Calculated properties

Q: What does r²SCAN+rVV10 give for hexagonal ordered GaTe₀.₅S₀.₅ [P-6m2, no. 187] ((0001) in-plane biaxial strain of +1.5%)?
A: The lowest zone-center optical phonon frequency (negative if imaginary) is 17.65 cm^-1.

Task: estimate the MACE-MPA-0 (machine-learned potential) result for tetragonal Pr₂MnN₂Cl₂ [I4/mmm, no. 139].
Answer: lowest zone-center optical phonon frequency (negative if imaginary) 78.64 cm^-1

Q: What does PBE+D4 give for hexagonal ordered In₀.₅Ga₀.₅Se [P6₃mc, no. 186]?
A: The lowest zone-center optical phonon frequency (negative if imaginary) is -65.10 cm^-1.

Task: estimate the SevenNet-l3i5 (machine-learned potential) result for trigonal ordered Mg₀.₅Zn₀.₅O [P3m1, no. 156] (uniaxial [0001] strain of -2%).
Answer: lowest zone-center optical phonon frequency (negative if imaginary) 133.0 cm^-1

Task: estimate the DFT-PBEsol result for trigonal ZnSiN₂ [P3m1, no. 156] (uniaxial [0001] strain of -0.5%).
Answer: lowest zone-center optical phonon frequency (negative if imaginary) 161.5 cm^-1

Task: estimate the Stillinger-Weber (force field) result for trigonal CdZnSeTe [P3m1, no. 156] (-4.5% uniaxial deformation along [1-100], cell otherwise fixed).
Answer: lowest zone-center optical phonon frequency (negative if imaginary) 68.43 cm^-1

Task: estimate the RPBE result for K2NiF4-type Ba₂SnO₄.
Answer: lowest zone-center optical phonon frequency (negative if imaginary) 79.32 cm^-1

Task: estimate the MACE-MPA-0 (machine-learned potential) result for a two-dimensional (2D) nanosheet of GeBi₂Te₄.
Answer: lowest zone-center optical phonon frequency (negative if imaginary) 27.56 cm^-1

Q: What does PET-OMat-S (machine-learned potential) give for orthorhombic Nb₃V₂N₅ [Amm2, no. 38]?
A: The lowest zone-center optical phonon frequency (negative if imaginary) is 200.3 cm^-1.

Q: What does DFT-r2SCAN give for tetragonal NaLiTe [P4/nmm, no. 129]?
A: The lowest zone-center optical phonon frequency (negative if imaginary) is 72.44 cm^-1, the ε∞ (isotropic average) is 4.631, the long-wavelength refractive index n∞ averaged over polarisation directions is 2.152 and the Δn (ne − no) is -0.036.

Q: What does PET-OMat-S (machine-learned potential) give for rhombohedral ordered In₀.₂₅Ga₀.₇₅Sb [R3m, no. 160] (at a pressure of 8 GPa)?
A: The lowest zone-center optical phonon frequency (negative if imaginary) is 11.17 cm^-1.

Task: estimate the SevenNet-0 (machine-learned potential) result for orthorhombic ordered Sn₀.₂Si₀.₃Ge₀.₅ [Imm2, no. 44].
Answer: lowest zone-center optical phonon frequency (negative if imaginary) 46.16 cm^-1

Q: What does DFT-PBEsol give for hexagonal AuLi [P6₃/mmc, no. 194]?
A: The lowest zone-center optical phonon frequency (negative if imaginary) is 81.55 cm^-1.

Task: estimate the Stillinger-Weber (force field) result for orthorhombic Zn₂Hg₃SeTe₄ [Imm2, no. 44].
Answer: lowest zone-center optical phonon frequency (negative if imaginary) 36.00 cm^-1

Task: estimate the PET-MAD-S 1.6 (machine-learned potential) result for monoclinic ZrPd₃Si₃Ge [Pm, no. 6].
Answer: lowest zone-center optical phonon frequency (negative if imaginary) 56.37 cm^-1

Task: estimate the SevenNet-0 (machine-learned potential) result for orthorhombic PAsO₄ [Cmcm, no. 63].
Answer: lowest zone-center optical phonon frequency (negative if imaginary) -260.0 cm^-1

Task: estimate the SevenNet-l3i5+D3(BJ) (machine-learned potential) result for orthorhombic Ti₂N₂S [Cmc2₁, no. 36].
Answer: lowest zone-center optical phonon frequency (negative if imaginary) 73.22 cm^-1

Task: estimate the DFT-PBEsol result for fluorite-type SnO₂ (constrained to the ZrO₂ lattice).
Answer: lowest zone-center optical phonon frequency (negative if imaginary) 322.2 cm^-1

Task: estimate the PET-MAD-S 1.6+D3(BJ) (machine-learned potential) result for Cd3HgZn2Se6 [P3m1].
Answer: lowest zone-center optical phonon frequency (negative if imaginary) 19.29 cm^-1

Task: estimate the PET-OMat-S (machine-learned potential) result for SnSi3 [P3m1] (at 3 GPa).
Answer: lowest zone-center optical phonon frequency (negative if imaginary) 62.89 cm^-1

Q: What does PET-OMat-S (machine-learned potential) give for Si3C2Ge [P3m1]?
A: The lowest zone-center optical phonon frequency (negative if imaginary) is 124.8 cm^-1.

Task: estimate the GFN1-xTB (tight binding) result for a two-dimensional (2D) nanosheet of TiS₂.
Answer: lowest zone-center optical phonon frequency (negative if imaginary) 193.6 cm^-1

Task: estimate the MACE-MPA-0 (machine-learned potential) result for monoclinic Mn₂SnMoO₇ [Cm, no. 8] (remark: doubtful: it relaxed to a cell whose proportions differ from the given one's by over 8%).
Answer: lowest zone-center optical phonon frequency (negative if imaginary) 60.18 cm^-1

Q: What does rigid-ion Morse (force field) give for orthorhombic BaSrZr₂O₆ [Pmm2, no. 25] (remark: doubtful)?
A: The lowest zone-center optical phonon frequency (negative if imaginary) is 75.82 cm^-1.

Task: estimate the rigid-ion Morse (force field) result for orthorhombic SnGe₂SiO₈ [Pmmm, no. 47].
Answer: lowest zone-center optical phonon frequency (negative if imaginary) -101.9 cm^-1

Q: What does Stillinger-Weber (force field) give for trigonal Hg₂ZnS₂Se [P3m1, no. 156]?
A: The lowest zone-center optical phonon frequency (negative if imaginary) is 45.70 cm^-1.

Task: estimate the PET-OMat-S (machine-learned potential) result for Hf2Zr3N5 [I4/mmm].
Answer: lowest zone-center optical phonon frequency (negative if imaginary) 95.96 cm^-1

Q: What does DFT-PBEsol give for HfWC2 [P4/mmm]?
A: The lowest zone-center optical phonon frequency (negative if imaginary) is 143.8 cm^-1.

Q: What does MACE-MPA-0 (machine-learned potential) give for trigonal LiNiSn₂ [P-3m1, no. 164]?
A: The lowest zone-center optical phonon frequency (negative if imaginary) is 116.4 cm^-1.

Task: estimate the DFT-PBEsol result for trigonal Al₃P₂As [P3m1, no. 156].
Answer: lowest zone-center optical phonon frequency (negative if imaginary) 75.04 cm^-1, ε∞ (isotropic average) 8.703, long-wavelength refractive index n∞ averaged over polarisation directions 2.950 and Δn (ne − no) -0.002

Q: What does vdW-DF-C09 give for MgGeN2 [R-3m] (-2% biaxial strain in the (0001) plane)?
A: The lowest zone-center optical phonon frequency (negative if imaginary) is 233.8 cm^-1.

Task: estimate the PET-OMat-S (machine-learned potential) result for delafossite CuInO₂ (ε_biax = -3% in the (0001) plane, all other strains zero).
Answer: lowest zone-center optical phonon frequency (negative if imaginary) 118.7 cm^-1